Simulation summary

When triclinic Ba4SbAs3 [P1] is calculated with vdW-DF-cx (remark: doubtful: it includes the strain energy of another functional's geometry), the excess enthalpy over a mechanical mixture of C2/m BaSb and C2/m BaAs is 17.34 meV/atom.